formula & space group & system & observed & functional & remark & formation energy [eV atom⁻¹] \\
\hline
ordered Sb2Se1.5S1.5 & Pmn21 & - & - & PBE+D3(BJ) & - & -0.3 \\
GeSiN2O & Cc & - & - & LDA & doubtful: it includes the strain energy of another functional's geometry & -1.4 \\
TaMoO4 & P21/c & - & - & PBE & - & -2.1 \\
ordered Hf0.5Zr0.5N & P-6m2 & - & - & optB88-vdW & doubtful: it includes the strain energy of another functional's geometry & -2.0 \\
ordered CsSn0.5Ge0.5Cl3 & P4/mmm & - & - & PBEsol & - & -1.4 \\
ordered Na1.5Li0.5CO3 & Cm & - & - & r2SCAN & doubtful: the cell isn't fully relaxed & -1.9 \\
In4NP2As & R3m & - & - & LDA & doubtful: it includes the strain energy of another functional's geometry & -0.1 \\
HfZrTiWSi8 & P2 & - & - & PBE & - & -0.5 \\
MgZn2Cd3O6 & Cm & - & - & r2SCAN & doubtful: it includes the strain energy of another functional's geometry & -1.6 \\
Sc4COCl4 & P2/m & - & - & LDA & - & -2.3 \\
TiNbN2 & I41/amd & - & - & PET-OMAD-S (machine-learned potential) & - & -1.6 \\
Sc2GaN3 & I4/mmm & - & - & PET-OMAD-S+D3(BJ) (machine-learned potential) & - & -1.5 \\
LaYO3 & C2/m & - & - & PBE & doubtful: it includes the strain energy of another functional's geometry & -3.4 \\
WMoC & P3m1 & - & - & PET-OMAD-S (machine-learned potential) & - & -0.1 \\
vacancy-ordered double perovskite rubidium hexachlorostannate(IV) & Fm-3m & - & formation enthalpy -1529 kJ/mol (single crystal, 298 K) & PBE & - & -1.5 \\
ordered Al0.75In0.25N & Cm & - & - & vdW-DF-cx & doubtful: it includes the strain energy of another functional's geometry & -1.2 \\
ordered In0.2Ga0.6Al0.2P0.8As0.2 & Cm & - & - & PET-OMat-S+D3(BJ) (machine-learned potential) & - & -0.4 \\
ordered Sc0.75In0.25N & Pmmm & - & - & PBEsol & - & -1.5 \\
HfSc5FeSb2 & Amm2 & - & - & PBEsol & - & -0.6 \\
Cs3Cu2AuZr3N6 & C222 & - & - & MACE-MPA-0 (machine-learned potential) & - & -0.4 \\
tantalum(IV) telluride & P63/mmc & 2D sheet, 1 ML & - & PET-OMat-S (machine-learned potential) & doubtful: it includes the strain energy of another functional's geometry & -0.3 \\
ZrPtSe4 & P2/m & sheet, 1 layer & - & PBE+D3(BJ) & - & -0.6 \\
RuPd2NiGe2 & P-4m2 & - & - & LDA & doubtful: it includes the strain energy of another functional's geometry & -0.3 \\
Zn6Se2STe3 & P31m & - & - & r2SCAN+D4 & doubtful: it includes the strain energy of another functional's geometry & -0.7 \\
CsRbNa2Be2F8 & P3 & - & - & PET-MAD-S 1.6 (machine-learned potential) & - & -3.3 \\
iridium(IV) oxide & Pa-3 & - & IrO2 (P42/mnm): formation enthalpy -241.5 kJ/mol (298 K) & revPBE & doubtful: it includes the strain energy of another functional's geometry & -0.5 \\
HfTiV2O8 & P1 & - & - & SCAN & doubtful: it includes the strain energy of another functional's geometry & -3.1 \\
ScB2N3 & C2/m & - & - & PBE & - & -1.1 \\
HfTiSn2S8 & C2/m & - & - & PBEsol & - & -1.0 \\
Mg4Zn3O7 & C2/m & - & - & PBEsol & doubtful: it includes the strain energy of another functional's geometry & -2.2 \\
GaAl2Bi3 & Imm2 & - & - & SevenNet-l3i5 (machine-learned potential) & - & 0.1 \\
rock-salt hafnium(III) nitride & - & - & formation enthalpy -369.3 kJ/mol (298 K) & r2SCAN & - & -2.0 \\